Hf5ZrN6 (space group P31m), neutral Hf vacancy (site 2 of 2), 36-atom cell; PBE; DOS near EF (about ±0.4 eV) 0.257 states/eV per atom